Calculated properties

| compound | space group | case | theory | result |
|---|---|---|---|---|
| LiRuF6 | P312 | +3% biaxial strain in the (11-20) plane | r²SCAN | largest spin moment on one atom 1.835 μB; energy relative to the unstrained cell 4.335 meV/atom; mean in-plane stress, positive in tension 1.838 GPa |
| double antiperovskite Na6OSI2 | - | - | HSE06 | volume 24.6 Å³/atom |